A neutral Co-site vacancy (V_{Co}) (6-fold site) in Al5 Co2 [P63/mmc, No. 194] (supercell size: 28 atoms, chemical potential limit: Co-rich) was studied in MACE-MPA-0 (machine-learned potential), where its formation energy equals 1.77 eV.
Within r2SCAN+D3(BJ)-ATM, neutral N at an interstitial site (N_{i}) in Al4 Ge2 Y3 [P31m, No. 157] (vs. pure elements, 27 atoms/cell) is found to have a formation energy of -2.31 eV.
Within hybrid DFT (HSE06), a neutral Ni vacancy (6-fold site) in ScNiAl [P31m] (27-atom cell, from the pure elements) (remark: doubtful: it includes the strain energy of another functional's geometry) is found to have a formation energy of 1.19 eV.
A neutral Ge-site vacancy (V_{Ge}) (site 3 of 6) in Ge2 Si1 Sn1 [Pmm2, No. 25] (vs. pure elements, 32 atoms/cell) was studied in DFT (PBEsol) (remark: doubtful), where its formation energy equals 2.07 eV.
A neutral Zn-site vacancy (V_{Zn}) in Mg1 Sc2 Zn1 [P4mm, No. 99] (vs. pure elements, 32 atoms/cell) was studied in mBEEF (remark: doubtful: it includes the strain energy of another functional's geometry), where its formation energy equals 1.39 eV.
Within DFT (r2SCAN), a neutral Ga-site vacancy (V_{Ga}) (next to 1 N) in Ga3 N2 P1 [P3m1, No. 156] (vs. pure elements, 24 atoms/cell) is found to have a formation energy of 1.80 eV.
Neutral antisite Sb on the As sublattice (Sb_{As}) (site 5 of 5) in As5 Ga2 In6 Sb3 [Cm, No. 8] (vs. pure elements, 32 atoms/cell) was studied in DFT (r2SCAN), where its formation energy equals 0.47 eV.
A neutral Ge vacancy in Ba4SiGe [R-3m] (24-atom cell, from the pure elements) was studied in DFT (r2SCAN), where its formation energy equals 2.03 eV.